formula; symmetry; system; functional; remark; result
Hf3TiO8; P-43m; -; DD-r2SCANH; -; calculated VBM–CBM gap 5.58 eV
orthorhombic lanthanum gallium oxide; -; (001) biaxial strain, ε = +0.75%; r2SCAN; without LO-TO splitting; maximum zone-center phonon frequency (no LO-TO splitting) 696 1/cm
triclinic Pt5Sn; P-1; -; vdW-DF3-opt2; -; calculated VBM–CBM gap 0.00 eV
Heusler TiRu2Al; Fm-3m; -; r2SCAN; -; cell volume per atom 13.9 Å³/atom
tetragonal Ba2MgS2Br2; I4/mmm; (100) biaxial strain, ε = +2%; LDA; -; calculated Eg (direct) 2.504 eV
tetragonal Ag2Cu2Sn; I4mm; -; r2SCAN; -; average DOS within approximately ±0.2 eV of the Fermi level 0.282 states/eV per atom
trigonal beryllium antimonide (Be3Sb2); P-3m1; -; LDA; -; calculated VBM–CBM gap 0.00 eV
rhombohedral CaBi2HfO6; R3; (0001) biaxial strain, ε = -2.4%; MACE-MPA-0 (machine-learned potential); -; lowest zone-centre optic mode frequency (negative when imaginary) 74.95 1/cm
tetragonal ordered ZrCuGe0.5Si0.5Sb; P-4m2; in the Zr2Cu2GeSiAs2 lattice; MN12-SX; -; average DOS within approximately ±0.2 eV of the Fermi level 0.111 states/eV per atom
rhombohedral Hf2WAl3; R-3m; -; r2SCAN; without LO-TO splitting; maximum zone-center phonon frequency (no LO-TO splitting) 494 1/cm
tetragonal HfZrSn; P4/nmm; -; PBEsol; without LO-TO splitting; maximum zone-center phonon frequency (no LO-TO splitting) 200 1/cm
orthorhombic HfCoZn; Cmcm; -; WC; -; average DOS within approximately ±0.2 eV of the Fermi level 0.539 states/eV per atom
rhombohedral SnZrCl6; R-3; -; r2SCAN; -; lowest zone-centre optic mode frequency (negative when imaginary) 39.47 1/cm
trigonal CaVZnF6; P312; (0001) biaxial strain, ε = +1.2%; HSE06; -; net magnetization 0.33 μ_B/atom
tetragonal CaAgZnSi2; I-4m2; (001) biaxial strain, ε = +3%; HSEsol; -; lowest zone-centre optic mode frequency (negative when imaginary) 77.97 1/cm
hexagonal ScRh3B2; P6/mmm; under +3% shear between [0001] and [1-100]; r2SCAN; -; "average DOS within approximately ±0.2 eV of the Fermi level 0.392 states/eV per atom; E(ε) − E(0) 3.982 meV/atom; τ 3.382 GPa"
orthorhombic ordered TiTaSi0.25Ge0.75; Amm2; -; HSE06; -; average DOS within approximately ±0.4 eV of the Fermi level 0.427 states/eV per atom
Rb2CsTeH; P4/mmm; -; SCAN; -; calculated VBM–CBM gap 2.68 eV
orthorhombic Ba3SnS4; Pmm2; P = 6 GPa; HSE12s+SOC; -; cell volume per atom 26.7 Å³/atom
cubic LiScNiSi; F-43m; -; PET-OMat-S (machine-learned potential); -; lowest zone-centre optic mode frequency (negative when imaginary) 214.8 1/cm
ZrTi2Ru; P4mm; -; optPBE-vdW; without LO-TO splitting; maximum zone-center phonon frequency (no LO-TO splitting) 265 1/cm
tetragonal YIrP2; I-4m2; -; PBEsol; without LO-TO splitting; maximum zone-center phonon frequency (no LO-TO splitting) 386 1/cm
monoclinic NbV3S10; Pm; -; r2SCAN+D3(BJ); -; cell volume per atom 20.9 Å³/atom
CaIn3; Pm-3m; -; LDA; -; bulk modulus 46 GPa